## W(110), with half a layer of O in threefold hollows (2×1), after adsorbing 14.2 F per nm², removal of one surface atom as WF5(g), 1.13 nm² cell
RPBE//r2SCAN+rVV10 results
remark: not checked against measurements; a rebuilt layer, which a real surface needn't reach; an upper bound
removal energy (at the easiest site found, with any ligands taken from the surface): 1.32 eV

## Ge(110), with one H on each top Ge atom, after adsorbing 4.4 H per nm², removal of one surface atom as GeH4(g), 1.36 nm² cell
rev-vdW-DF2//r2SCAN+rVV10 results
remark: not checked against measurements; a rebuilt layer, which a real surface needn't reach; an upper bound
removal energy (at the easiest site found, with any ligands taken from the surface): 0.57 eV

## Cl/Ru(10-10) with 6.5 Cl atoms nm⁻² adsorbed on the originally clean surface, removal of one surface atom as RuCl3(g), surface unit cell of 0.92 nm²
rev-vdW-DF2//r2SCAN+rVV10 results
remark: not checked against measurements; an upper bound; r2SCAN+rVV10's magnetism here may be an artefact
removal energy (at the easiest site found, with any ligands taken from the surface): 8.36 eV

## GaN(10-10) with one OH on each top Ga and one H on each top N, after adsorption of 6.1 HF per nm², removal of one surface atom as NH3(g), surface unit cell of 0.99 nm²
rev-vdW-DF2//r2SCAN+rVV10 results
remark: not checked against measurements; a rebuilt layer, which a real surface needn't reach; an upper bound
removal energy (at the easiest site found, with any ligands taken from the surface): 1.14 eV

## 4H-SiC(11-20), clean before adsorbing 14.9 S nm⁻², removal of one surface atom as Si(g), surface unit cell of 1.07 nm²
r2SCAN+rVV10 results
remark: not checked against measurements; a rebuilt layer, which a real surface needn't reach; an upper bound
removal energy (at the easiest site found, with any ligands taken from the surface): 5.97 eV

## hydroxylated α-Al2O3(1-102), with 4.1 terminal OH and 4.1 bridging OH per nm², after replacing 8.2 OH per nm² by Cl, removal of one surface atom as AlCl3(g), surface unit cell of 1.22 nm²
HSE06//r2SCAN+rVV10 results
remark: not checked against measurements; a rebuilt layer, which a real surface needn't reach; an upper bound; the starting surface has a lower form
removal energy (at the easiest site found, with any ligands taken from the surface): 2.64 eV

## Cl/Ir(100) with 13.6 Cl atoms nm⁻² adsorbed on the originally clean surface, removal of one surface atom as IrCl3(g), surface unit cell of 1.18 nm²
r2SCAN+rVV10 results
remark: not checked against measurements; a rebuilt layer, which a real surface needn't reach; an upper bound
removal energy (at the easiest site found, with any ligands taken from the surface): 4.54 eV

## Si(111):F with one F on every top-layer Si atom, plus 3.5 adsorbed F per nm², removal of one surface atom as SiF2(g), surface unit cell of 1.15 nm²
HSE06//r2SCAN+rVV10 results
remark: not checked against measurements; a rebuilt layer, which a real surface needn't reach; an upper bound
removal energy (at the easiest site found, with any ligands taken from the surface): 1.95 eV